With PBEsol, we obtain for CaCdAs (C2/m, no. 12) a ΔEf of -0.73 eV/atom.

Calculations on TaWIrRh5 (Amm2, no. 38) with r2SCAN yield a ΔEf of -0.48 eV/atom.

With r2SCAN, we obtain for cubic lead titanate a ΔEf of -2.56 eV/atom. In the lab, PbTiO3 (distorted CaTiO3 type, P4mm) shows a formation enthalpy of -286.5 kcal/mol (298 K).

With PBEsol, we obtain for SrCa2CuSi2O8 (P-3m1) a ΔEf of -2.68 eV/atom.

Calculations on LaFeCN (P4/nmm, no. 129) with OFR2 yield a ΔEf of -0.71 eV/atom.

Calculations on In2CuVS4 (Amm2, no. 38) with MACE-MPA-0 (machine-learned potential) (remark: doubtful: it relaxed to a cell whose proportions differ from the given one's by over 8%) yield a ΔEf of -0.43 eV/atom.

With revTPSS, we obtain for NiCu (Pm-3m, no. 221) (remark: doubtful: it includes the strain energy of another functional's geometry) a ΔEf of 0.10 eV/atom.

With rev-vdW-DF2, we obtain for lutetium sulfide (Pnma, no. 62) a ΔEf of -2.16 eV/atom.

With PBEsol, we obtain for Mn4PAs3 (Pm, no. 6) a ΔEf of -0.41 eV/atom.

With PET-OMat-S (machine-learned potential), we obtain for Zn4SnTe5 (Imm2, no. 44) a ΔEf of -0.37 eV/atom.

With MACE-MPA-0 (machine-learned potential), we obtain for In3Ga5N5As3 (Pmm2, no. 25) (remark: doubtful: it relaxed to a cell whose proportions differ from the given one's by over 8%) a ΔEf of -0.11 eV/atom.

Calculations on Sc4FeSeS2 (P2/m) with r2SCAN+rVV10 yield a ΔEf of -1.44 eV/atom.

With rMS-RPBEl, we obtain for Ta3W2Mo3 (Imm2, no. 44) (remark: doubtful: it includes the strain energy of another functional's geometry) a ΔEf of -0.09 eV/atom.

Calculations on Bi2AsS (R-3m, no. 166) with HSE06 (remark: doubtful: it includes the strain energy of another functional's geometry) yield a ΔEf of 0.00 eV/atom.

With rev-vdW-DF2, we obtain for Sn2SBr2 (R-3m, no. 166) a ΔEf of -0.81 eV/atom.

With PET-MAD-S 1.6 (machine-learned potential), we obtain for YScGa6 (P4/mmm) a ΔEf of -0.53 eV/atom.

Calculations on Ir2Co5 (R-3m, no. 166) with r2SCAN (remark: doubtful: it includes the strain energy of another functional's geometry) yield a ΔEf of 0.06 eV/atom.

Calculations on Mg3SnSi2O8 (C2/m, no. 12) with SCAN (remark: doubtful: it includes the strain energy of another functional's geometry) yield a ΔEf of -2.67 eV/atom.

Calculations on Cr2Co3Ir3 (Fmmm, no. 69) with HSE06 (remark: doubtful: the cell isn't fully relaxed) yield a ΔEf of 0.04 eV/atom.

Calculations on Sc10FeRu (P-1, no. 2) with PBEsol yield a ΔEf of -0.13 eV/atom.

Calculations on Sn4Te3Se (Pm-3m, no. 221) with rMS-RPBEl yield a ΔEf of -0.26 eV/atom.

With PBEsol, we obtain for D022 VPd3 a ΔEf of -0.27 eV/atom.

With r2SCAN, we obtain for ZrCu4Zn (F-43m) a ΔEf of -0.18 eV/atom.

Calculations on TaCr2InB4 (Pmmm) with N12 yield a ΔEf of -0.52 eV/atom.

Calculations on FePt6Ni (P4/mmm, no. 123) with PBEsol yield a ΔEf of -0.12 eV/atom.

With OFR2, we obtain for Fe5PbAl4 (P4/mmm, no. 123) (remark: doubtful: it includes the strain energy of another functional's geometry) a ΔEf of -0.04 eV/atom.

With PBEsol, we obtain for calcium pyrotantalate (C2/m, no. 12) a ΔEf of -3.09 eV/atom.

With PET-OMat-S (machine-learned potential), we obtain for Ag5Cu4 (I4/mmm, no. 139) a ΔEf of 0.04 eV/atom.

Calculations on CaAs2O4 (I4/mmm, no. 139) with HSE06 (remark: doubtful: it includes the strain energy of another functional's geometry) yield a ΔEf of -1.54 eV/atom.

With PBEsol, we obtain for Zr3Fe2Cu (Cmmm, no. 65) a ΔEf of -0.19 eV/atom.

Calculations on antiperovskite Cu4N (Pm-3m) with MACE-MPA-0 (machine-learned potential) yield a ΔEf of 0.25 eV/atom.

With PBEsol, we obtain for Y3MoS6 (R-3, no. 148) (remark: not the ground state) a ΔEf of -1.65 eV/atom.